Formula & Symmetry & Case & Theory & Result \\
\hline
Ta2Pt2GeSi & Pmc21, orthorhombic & - & MACE-MPA-0 (machine-learned potential) & lowest zone-centre optic mode frequency (negative when imaginary) 65.21 cm⁻¹ \\
Co5Ni3Ag2 & Amm2, orthorhombic & - & SevenNet-l3i5 (machine-learned potential) & lowest zone-centre optic mode frequency (negative when imaginary) 20.07 cm⁻¹ \\
Pd2AuSn & P4/mmm, tetragonal & - & MACE-MPA-0 (machine-learned potential) & lowest zone-centre optic mode frequency (negative when imaginary) 49.11 cm⁻¹ \\
lead monotelluride & P63mc, hexagonal & in the HgTe lattice & MACE-MPA-0 (machine-learned potential) & lowest zone-centre optic mode frequency (negative when imaginary) -37.83 cm⁻¹ \\
MgHf2Pt4Zn & R-3m, rhombohedral & - & MACE-MPA-0 (machine-learned potential) & lowest zone-centre optic mode frequency (negative when imaginary) 15.41 cm⁻¹ \\
Fe2PtNiN & P4/mmm, tetragonal & - & MACE-MPA-0 (machine-learned potential) & lowest zone-centre optic mode frequency (negative when imaginary) 81.38 cm⁻¹ \\
SrIn2CdCl6 & R3, rhombohedral & - & DFT (PBEsol) & lowest zone-centre optic mode frequency (negative when imaginary) 42.87 cm⁻¹; one-third of the trace of the high-frequency dielectric tensor 3.754; polarization-averaged long-wavelength refractive index 1.938; birefringence n∥ − n⊥ relative to the optic axis -0.033 \\
ZrTa6Nb2 & P-3m1, trigonal & - & PET-OMat-S (machine-learned potential) & lowest zone-centre optic mode frequency (negative when imaginary) 54.97 cm⁻¹ \\
carbon bisulfide & P42/mnm, tetragonal & (001) biaxial strain, ε∥ = +2.25%, ε⊥ = 0 & vdW-DF & lowest zone-centre optic mode frequency (negative when imaginary) 57.37 cm⁻¹ \\
Hg2ZnSeTe2 & P3m1, trigonal & - & Stillinger-Weber (force field) & lowest zone-centre optic mode frequency (negative when imaginary) 34.17 cm⁻¹ \\
IrPd5Si3 & I-4m2 & - & DFT (PBEsol) & lowest zone-centre optic mode frequency (negative when imaginary) 82.71 cm⁻¹ \\
Ag2Sn3 & P63/mmc & - & DFT (PBEsol) & lowest zone-centre optic mode frequency (negative when imaginary) 32.29 cm⁻¹ \\
Mg3Hg2Zn3S8 & P3m1 & - & PET-OMat-S (machine-learned potential) & lowest zone-centre optic mode frequency (negative when imaginary) 19.07 cm⁻¹ \\
Be6CdHgTe8 & F-43m, cubic & - & DFT (PBEsol) & lowest zone-centre optic mode frequency (negative when imaginary) 39.89 cm⁻¹; onset energy of strong light absorption (abs. coeff. 10/μm) 2.546 eV; R(589 nm) 30.31 %; real part of the complex refractive index at 589 nm 3.440; extinction coefficient at 589 nm 0.175; real part of the complex refractive index at 193 nm 1.282 \\
Sc2TiPd & P4/mmm & - & DFT (PBEsol) & lowest zone-centre optic mode frequency (negative when imaginary) 132.2 cm⁻¹ \\
MoRu2Zn & Fm-3m, cubic & - & HSEsol & lowest zone-centre optic mode frequency (negative when imaginary) 152.0 cm⁻¹ \\
germanium carbide & R3m, rhombohedral & - & DFT (PBEsol) & lowest zone-centre optic mode frequency (negative when imaginary) 21.14 cm⁻¹ \\
InNi3Sn3 & Cm & - & PET-OMat-S (machine-learned potential) & lowest zone-centre optic mode frequency (negative when imaginary) 90.30 cm⁻¹ \\
ordered YAs0.75P0.25 & Pm-3m, cubic & - & DFT (PBEsol) & lowest zone-centre optic mode frequency (negative when imaginary) 96.52 cm⁻¹ \\
half-Heusler VCoGe & - & - & r2SCAN meta-GGA & lowest zone-centre optic mode frequency (negative when imaginary) 257.2 cm⁻¹ \\
CaLa2GeO6 & R-3, rhombohedral & - & MACE-MPA-0 (machine-learned potential) & lowest zone-centre optic mode frequency (negative when imaginary) 98.94 cm⁻¹ \\
SrCuSi2 & Cmcm, orthorhombic & - & SevenNet-0 (machine-learned potential) & lowest zone-centre optic mode frequency (negative when imaginary) 25.39 cm⁻¹ \\
YTiZrIr2 & I-4m2, tetragonal & - & HSE06 hybrid DFT & lowest zone-centre optic mode frequency (negative when imaginary) 81.70 cm⁻¹ \\
RuCo2Ir2ZnGa2 & P4mm, tetragonal & - & MACE-MPA-0 (machine-learned potential) & lowest zone-centre optic mode frequency (negative when imaginary) -45.04 cm⁻¹ \\
KDyTe2 & R-3m, rhombohedral & - & MACE-MPA-0 (machine-learned potential) & lowest zone-centre optic mode frequency (negative when imaginary) 77.84 cm⁻¹ \\
Mg2Pb2P3As & C2 & - & PET-MAD-S 1.6 (machine-learned potential) & lowest zone-centre optic mode frequency (negative when imaginary) 58.55 cm⁻¹ \\
Ca2LaPt2PdGe3 & Amm2 & - & r2SCAN meta-GGA & lowest zone-centre optic mode frequency (negative when imaginary) 51.85 cm⁻¹ \\
Ca4HgTe4S & Immm, orthorhombic & - & PET-MAD-S 1.6 (machine-learned potential) & lowest zone-centre optic mode frequency (negative when imaginary) -46.10 cm⁻¹ \\
TiCo6Al6 & Immm, orthorhombic & - & EAM (force field) & lowest zone-centre optic mode frequency (negative when imaginary) -75.54 cm⁻¹ \\
MgZn3S3Te & P3m1, trigonal & - & PET-MAD-S 1.6+D3(BJ) (machine-learned potential) & lowest zone-centre optic mode frequency (negative when imaginary) 24.20 cm⁻¹ \\
MgPbSSe & P-6m2, hexagonal & (0001) biaxial strain, ε∥ = +1.6%, ε⊥ = 0 & DFT (PBEsol) & lowest zone-centre optic mode frequency (negative when imaginary) 34.24 cm⁻¹ \\
C2H6Br5SeTa & Cmc21, orthorhombic & - & PET-OMat-S+D3(BJ) (machine-learned potential) & lowest zone-centre optic mode frequency (negative when imaginary) 18.62 cm⁻¹ \\